chalcopyrite AgGaS2 [I-42d, tetragonal] | HSE06+D3 | highest phonon at Γ with LO-TO splitting: 413 cm⁻¹